Computed values

NbRh2 (Cmcm), with the lattice vectors of WRh2 by HSE06 → mean density of states in a window of roughly ±0.2 eV centred on E_F 0.588 states/eV per atom